Simulation summary

Task: estimate the HSEsol result for B2 rhodium aluminide (space group Pm-3m).
Answer: density of states within about 0.4 eV of the Fermi level 0.211 states/eV per atom